DFT results

F-terminated amorphous HfO2 (6.7 F nm⁻²), surface F atom (bonded to Hf; 1.8 Å below the adsorbate-free surface's top heavy atom) beside intact adsorbed EtSH, coverage 0.84 per nm² | HSE06 ΔSCF on r2SCAN+rVV10 geometries (remark: its lab check passed, but had no case like this; one small patch, and a learned potential made the glass; the surface is metastable, as it has a lower form) | F 1s BE (vs. E_vac of the adsorbate-free surface, one-point calibration to experiment) 690.23 eV